DFT results

## substrate-free ZrO2 film 8 cation layers thick, cut parallel to the (110) plane of the monoclinic P21/c crystal, 3 HF adsorbed on each surface per 39 Å² cell
r2SCAN+rVV10 results
remark: not checked against measurements
mean bond length of F bound to 1 cation (at the surface): 1.99 Å
mean Bader charge of F bound to 1 cation (at the surface): -0.74 e
mean bond length of F bound to 2 cations (at the surface): 2.16 Å
mean Bader charge of F bound to 2 cations (at the surface): -0.78 e
mean bond length of O bound to 3 cations (at the surface): 2.09 Å
mean Bader charge of O bound to 3 cations (at the surface): -1.30 e

## isolated Al2O3(100) slab of 6 cation layers built from the θ phase (C2/m), hkl for a 11.8 × 2.9 × 5.6 Å cell, 2×1 in-plane cell, +3 HF per face per 33 Å²
r2SCAN+rVV10 results
remark: not checked against measurements
mean bond length of F bound to 1 cation (at the surface): 1.79 Å
mean Bader charge of F bound to 1 cation (at the surface): -0.84 e
mean bond length of F bound to 3 cations (at the surface): 2.08 Å
mean Bader charge of F bound to 3 cations (at the surface): -0.90 e
mean Bader charge of FH bound to no cations (at the surface): -0.02 e
mean bond length of O bound to 3 cations (at the surface): 1.82 Å

## a free-standing (0001) film of 6 cation layers cut from wurtzite (P63mc) AlN, 2×2 cell, with 3 × (F⁻ added on the positive face and H⁺ added on the negative face) per 33 Å² cell
r2SCAN+rVV10 results
remark: not checked against measurements
mean bond length of F bound to 1 cation (at the polarization's positive face): 1.66 Å
mean Bader charge of F bound to 1 cation (at the polarization's positive face): -0.86 e
mean bond length of F bound to 2 cations (at the polarization's positive face): 1.91 Å
mean Bader charge of F bound to 2 cations (at the polarization's positive face): -0.89 e
mean bond length of N bound to 4 cations (at the polarization's positive face): 1.90 Å
mean Bader charge of N bound to 4 cations (at the polarization's positive face): -2.39 e

## freestanding (10-10)-oriented film of wurtzite ZnO (P63mc, 6 cation layers thick), 2 adsorbed HF per face in a 2×1 cell (34 Å²)
r2SCAN+rVV10 results
remark: not checked against measurements
mean bond length of F bound to 1 cation (at the surface): 1.87 Å
mean Bader charge of F bound to 1 cation (at the surface): -0.74 e
mean bond length of O bound to 4 cations (at the surface): 1.98 Å
mean Bader charge of O bound to 4 cations (at the surface): -1.27 e
mean bond length of OH bound to 3 cations (at the surface): 2.00 Å
mean Bader charge of OH bound to 3 cations (at the surface): -0.61 e